zirconium at the coincidence-lattice interface between Mo(110) and the Si-terminated (111) face of cubic 3C-SiC, solute occupying an Mo site 1.0 Å from the interface plane, one per 0.84 nm², surface cells matched 6:5, rotated by 19.5°, SiC strained 2.3% and 0.2%
functional: r2SCAN
remark: not checked against measurements; an idealized interface, with no sites tried inside the SiC
segregation energy relative to a substitutional site in bulk Mo (negative = favorable segregation): -0.91 eV

clean Ge(100)-p(2×2) with buckled dimers, Pt atom (bonded to 4 C, and to 2 Ge of the surface) of intact adsorbed Pt(MeCp)Me3, coverage = 0.78/nm2
functional: PBEsol ΔSCF on r2SCAN+rVV10 geometries
remark: its lab check passed, but had no case like this; partly dissociated, with a bond stretched by over 18%; its calibration, in a metal, may not carry over; at best metastable, as a reacted form is lower; less sure for a transition metal in a compound
binding energy Eb of the platinum 4f7/2 level with respect to the vacuum level of the surface without adsorbates (calibrated to one measured line): 77.36 eV

amorphous indium-zinc oxide (1:2 In:Zn), O atom (bonded to 3 In and 1 Zn; 3.39 Å from the defect) at an O vacancy with two H 4.1 and 4.2 Å away (charge 0; as two H on metals; the missing O was bonded to 4 In; the metals nearest to the vacant site are In at 2.3 Å, In at 2.6 Å, In at 2.6 Å, In at 2.8 Å and Zn at 3.0 Å)
functional: r2SCAN
remark: such values missed their lab check; a learned potential made the glass
nuclear quadrupole coupling constant C_Q of ¹⁷O: 2.31 MHz
EFG asymmetry parameter η: 0.73

glassy TiSi2O6, one Ar atom, min.-energy site, 1 cell, d(center–nearest atom) = 2.72 Å in pristine glass, min. contact d(Ar···O) = 2.95 Å
functional: r2SCAN on r2SCAN+rVV10 geometries
remark: not checked against measurements; a learned potential made the glass; bonds of the glass change; counted from a lower form of the glass
binding energy of the dissolved species in the host (free gas as zero, negative if bound): 0.20 eV

the gas-phase dissociative ionization e⁻ + As(NMe2) → As + NMe2⁺ (rearranged) + 2 e⁻
functional: CCSD(T)//ωB97X-D3(BJ)
remark: not checked against measurements; a ground state's spin is unsure
thermochemical threshold Eth(0 K): 7.84 eV

HfZrO4 in Pc, N on O's site, on the O site with 2 Hf + 1 Zr neighbours at a mean 2.11 Å, net spin 1 μB at charge +2 and 0 μB at charge +1, in a metastable form at charge +1
functional: r2SCAN
remark: such values missed their lab check
E(q = +2, Req of q = +1) − E(q = +2, Req of q = +2): 1.16 eV
Huang–Rhys factor for lattice relaxation after the charge-state change +1 → +2, evaluated in charge state +2: 29
effective mode energy in charge state +2, one-dimensional +2/+1 configuration coordinate: 34 meV
E(q = +1, Req of q = +2) − E(q = +1, Req of q = +1): 1.16 eV
Huang–Rhys factor for lattice relaxation after the charge-state change +2 → +1, evaluated in charge state +1: 33
effective mode energy in charge state +1, one-dimensional +2/+1 configuration coordinate: 30 meV

amorphous gallium-zinc oxide (1:5 Ga:Zn), Zn atom (bonded to 4 O; 2.47 Å from the defect) at an O vacancy holding two H (charge +2; as one H on metal and a hydroxyl; the missing O was bonded to 4 Zn; nearest metals Zn at 1.9 Å, Zn at 2.0 Å, Zn at 2.4 Å, Zn at 2.7 Å and Zn at 3.5 Å)
functional: r2SCAN
remark: such values missed their lab check; a learned potential made the glass
zinc-67 quadrupolar coupling C_Q: 28.4 MHz
EFG asymmetry parameter η: 0.61

beta-Si3N4, V(N)–H(i) complex, N sublattice position coordinated by 3 Si atoms, mean separation 1.73 Å, total spin magnetization 1 μB (charge state +1), 0 μB (charge state 0), metastable state of the 0 defect
functional: r2SCAN
remark: one charge is never the lowest (negative U); a lower electronic state was found; such energies were too low in their lab check
Eem for electron capture at q = +1 (vertical, if radiative): 2.22 eV
vertical optical transition energy for electron ionization at q = 0: 4.99 eV
vertical photoionisation energy for hole release from charge state +1: 2.77 eV

monoclinic HfO2 in P21/c, Ba on Hf's site next to interstitial H, net spin 1 μB at charge 0 and 0 μB at charge -1, in a metastable form at charge -1
functional: DD-r2SCAN
remark: one charge is never the lowest (negative U); such values missed their lab check
E(q = 0, Req of q = -1) − E(q = 0, Req of q = 0): 1.31 eV
Huang–Rhys factor for lattice relaxation after the charge-state change -1 → 0, evaluated in charge state 0: 56
effective mode energy in charge state 0, one-dimensional 0/-1 configuration coordinate: 20 meV
E(q = -1, Req of q = 0) − E(q = -1, Req of q = -1): 1.71 eV
Huang–Rhys factor for lattice relaxation after the charge-state change 0 → -1, evaluated in charge state -1: 70
effective mode energy in charge state -1, one-dimensional 0/-1 configuration coordinate: 21 meV

cubic RuTi in Pm-3m, #221, V_Ti–N complex, N neighbors: 1 Ru + 4 Ti, one Ru relocated (Ru site → Ti site), incl. vacancy formation energy, μ(N) from N2(g), μ(Ti) from elemental Ti
functional: PBEsol on rescaled r2SCAN geometries
remark: not checked against measurements
solution energy without ZPE correction: 2.81 eV
zero-point-corrected dissolution energy (zero-point term from r²SCAN): 2.84 eV

cubic Y2O3, vacancy-assisted diffusion of substitutional Fe on Y sites, path: the lowest for long-range travel, charge -3
functional: r2SCAN
remark: not checked against measurements
migration energy: 2.30 eV

4H polytype SiC(11-20), adsorbed O coverage 22.4 nm⁻² on the initially clean surface, reaction H2O(g) → O(surface) + H2(g), A = 1.07 nm² per surface cell
functional: RPBE//r2SCAN+rVV10
remark: r2SCAN+rVV10 missed its lab check on metals; a lower structure may exist; a rebuilt layer, which a real surface needn't reach
mean reaction energy between zero coverage and this coverage: -0.69 eV